Calculated properties

crystal; space group; method; maximum local spin moment [μB]
CaFeNbO5; Cc; PBE+U; 4.210